an NbOI2-type monolayer of NbOBr2, at +4% biaxial strain, relaxed from a polar start | PBEsol (remark: not checked against measurements) | 2D stress along the metal-oxygen chain axis (positive if tensile): 3.06 N/m | 2D stress along the halogen-bridged axis (positive if tensile): 2.63 N/m